First-principles data

InCrNbO7 in Pca21 | r2SCAN+rVV10 | net magnetic moment μ: 0.00 Bohr magnetons per atom
Zn15CdGe15Sb32Po in P-4 | HSEsol | net magnetic moment μ: 0.00 Bohr magnetons per atom
PtRu2 in P-3m1 | r2SCAN meta-GGA | net magnetic moment μ: 0.00 Bohr magnetons per atom
IrCr3Cd2S8 in C2/m | r2SCAN meta-GGA | net magnetic moment μ: 0.00 Bohr magnetons per atom
LaTh in P4/mmm | r2SCAN meta-GGA | net magnetic moment μ: 0.00 Bohr magnetons per atom
Mo6Mg3K2O16 in P-3m1 | r2SCAN meta-GGA | net magnetic moment μ: 0.00 Bohr magnetons per atom
ReZnSiO2N2 in Cm | DFT (PBEsol) | net magnetic moment μ: 0.00 Bohr magnetons per atom
YGeTe3 in P21/c | r2SCAN meta-GGA | net magnetic moment μ: 0.00 Bohr magnetons per atom
CuTe in P63mc | r2SCAN+rVV10 | net magnetic moment μ: 0.00 Bohr magnetons per atom
Ta3In2S6 in R32 | r2SCAN+rVV10 | net magnetic moment μ: 0.00 Bohr magnetons per atom
Al25Y2N27 in F222 | r2SCAN meta-GGA | net magnetic moment μ: 0.00 Bohr magnetons per atom
LaCsS2 in R-3m | r2SCAN meta-GGA | net magnetic moment μ: 0.00 Bohr magnetons per atom
Cd4MgTe5 in I-4m2 | r2SCAN+rVV10 | net magnetic moment μ: 0.00 Bohr magnetons per atom
Pd4SrB in P6/mmm | r2SCAN meta-GGA | net magnetic moment μ: 0.00 Bohr magnetons per atom
AgAsSe2 in P-1 | r2SCAN+rVV10 | net magnetic moment μ: 0.00 Bohr magnetons per atom
Al2OsRu2Ti in P4/mmm | r2SCAN meta-GGA | net magnetic moment μ: 0.00 Bohr magnetons per atom
olivine-type Mg2SiS4 in Pnma | r2SCAN+rVV10 | net magnetic moment μ: 0.00 Bohr magnetons per atom
Cs3Mg3CH3Br8 in Ama2 | r2SCAN+rVV10 | net magnetic moment μ: 0.00 Bohr magnetons per atom
RuPrGe2 in Cmcm | r2SCAN meta-GGA (remark: 4f moments left out) | net magnetic moment μ: 0.00 Bohr magnetons per atom
Al7Ru8Ta2Ti in Cmmm | r2SCAN meta-GGA | net magnetic moment μ: 0.00 Bohr magnetons per atom
Pt2CsTe3 in P-3m1 | r2SCAN+rVV10 | net magnetic moment μ: 0.00 Bohr magnetons per atom
Nb2LaO6 in C2/m | r2SCAN meta-GGA | net magnetic moment μ: 0.00 Bohr magnetons per atom
Ti2ZrN in Cmmm | r2SCAN meta-GGA | net magnetic moment μ: 0.00 Bohr magnetons per atom
MgBaSi4O10 in P4/ncc | r2SCAN meta-GGA | net magnetic moment μ: 0.00 Bohr magnetons per atom